At the HSE06 level, CoAl3 (P42/mnm) shows a DOS within ~0.4 eV of EF of 0.207 states/eV per atom.
At the PBEsol level, Cl substituting for N (site 2 of 2) in Nb8CN3 (P-3m1) (1 in 12) shows a DOS within ~0.4 eV of EF of 0.461 states/eV per atom.
At the r2SCAN+SOC level, Hf substituting for Sc (next to 4 Cu, 7 Ga and 4 Sc) in Sc3Cu2Ga3 (Cmcm) (1 in 18) shows a DOS within ~0.4 eV of EF of 0.560 states/eV per atom.
At the HSEsol+SOC level, HfZrB4 (P6/mmm, hexagonal) shows a DOS within ~0.4 eV of EF of 0.080 states/eV per atom.
According to r2SCAN+rVV10, a neutral Fe-on-Cu antisite (Fe_Cu) in quadruple perovskite SrFe4Cu3O12 (Im-3, cubic) (simulation box of 40 atoms) (remark: doubtful) has a DOS within ~0.4 eV of EF of 0.245 states/eV per atom, a spin polarisation near the Fermi level of 16.44 %, a total magnetic moment per cell of 32.86 μB and a largest on-site spin moment of 3.893 μB.
According to PBEsol, Nb replacing Mo (Nb_Mo) (site 2 of 3) in WMo2Pt (Amm2, orthorhombic) (1 of 16 replaced) has a DOS within ~0.4 eV of EF of 0.837 states/eV per atom.
According to PBEsol, Co5Ag3 (P2/m) has a DOS within ~0.4 eV of EF of 1.110 states/eV per atom, a spin polarisation near the Fermi level of -71.17 % and a largest on-site spin moment of 1.761 μB.
At the optPBE-vdW level, a neutral Sn-on-Pd antisite (site 1 of 3) in Sr2Pd4Sn3As (P-4m2) (30-atom cell) shows a DOS within ~0.4 eV of EF of 0.483 states/eV per atom.
According to BEEF-vdW, Zr3InCN (P-3m1, trigonal) has a DOS within ~0.4 eV of EF of 0.384 states/eV per atom.
According to LDA, Zn substituting for Pd (site 1 of 2) in Co3PtPd2 (P3m1) (12.5% Zn) has a DOS within ~0.4 eV of EF of 1.126 states/eV per atom, a spin polarisation near the Fermi level of -57.50 %, a total magnetic moment per cell of 23.48 μB and a largest on-site spin moment of 1.847 μB.
According to HSE06, a neutral Te vacancy (next to 1 Mo and 2 Ti) in Ti2WMoTe8 (Pmm2) (24-atom cell) has a DOS within ~0.4 eV of EF of 0.321 states/eV per atom.
According to HSE06, Hf3Nb3TiC7 (Cm, monoclinic) has a DOS within ~0.4 eV of EF of 0.201 states/eV per atom.